* (111)-oriented LiNi2Fe3O4(BO3)2 surface (space group Pbam): r2SCAN+U surface energy per unit area 1.17 J/m²
* (10-13)-oriented hexagonal Laves phase TaFe2 surface: r2SCAN surface energy per unit area 2.89 J/m²